PBEsol against the same mixture relaxed again run on RbMoO3 in Pm-3m, compare: mixture finished: E(compound) − E(competing-phase mixture) in PBEsol = 58 meV atom⁻¹
PBEsol against the same mixture relaxed again run on PrNiRhAs2 in P4/nmm, compare: mixture finished: E(compound) − E(competing-phase mixture) in PBEsol = -78 meV atom⁻¹
PBEsol against the same mixture relaxed again run on Ti5Al3N3 in P3m1, compare: mixture finished: E(compound) − E(competing-phase mixture) in PBEsol = 52 meV atom⁻¹
PBEsol against the same mixture relaxed again run on FeCoAs in P-62m, compare: mixture finished: E(compound) − E(competing-phase mixture) in PBEsol = -6 meV atom⁻¹
PBEsol against the same mixture relaxed again run on Mo3Ge2Si4 in Fmmm, compare: mixture finished: E(compound) − E(competing-phase mixture) in PBEsol = 14 meV atom⁻¹
PBEsol against the same mixture relaxed again run on NiTe3 in P-3m1, compare: mixture finished: E(compound) − E(competing-phase mixture) in PBEsol = 59 meV atom⁻¹
PBEsol against the same mixture relaxed again run on Hf15Ti47TaSi in Pm, compare: mixture finished: E(compound) − E(competing-phase mixture) in PBEsol = 51 meV atom⁻¹
PBEsol against the same mixture run on DyFeSi in P4/nmm, compare: mixture finished: E(compound) − E(competing-phase mixture) in PBEsol = -98 meV atom⁻¹
PBEsol against the same mixture relaxed again run on HfGe in Fm-3m, compare: mixture finished: E(compound) − E(competing-phase mixture) in PBEsol = 80 meV atom⁻¹
PBEsol against the same mixture relaxed again run on Ta4N5 in I4/m, compare: mixture finished: E(compound) − E(competing-phase mixture) in PBEsol = -4 meV atom⁻¹
PBEsol against the same mixture relaxed again run on Sc6Rh8Hg3 in P4/mmm, compare: mixture finished: E(compound) − E(competing-phase mixture) in PBEsol = 44 meV atom⁻¹
PBEsol against the same mixture relaxed again run on Ti4Fe5Sb4 in P-43m, compare: mixture finished: E(compound) − E(competing-phase mixture) in PBEsol = -95 meV atom⁻¹
PBEsol against the same mixture run on LaI2Cl in Cmcm, compare: mixture finished: E(compound) − E(competing-phase mixture) in PBEsol = 10 meV atom⁻¹
PBEsol against the same mixture relaxed again run on Mn15FeV4N20 in P4/m, compare: mixture finished: E(compound) − E(competing-phase mixture) in PBEsol = 70 meV atom⁻¹
PBEsol against the same mixture relaxed again run on Nb4WO13 in P1, compare: mixture finished: E(compound) − E(competing-phase mixture) in PBEsol = 26 meV atom⁻¹
PBEsol against the same mixture relaxed again run on Cu3VO4 in I-42m, compare: mixture finished: E(compound) − E(competing-phase mixture) in PBEsol = 39 meV atom⁻¹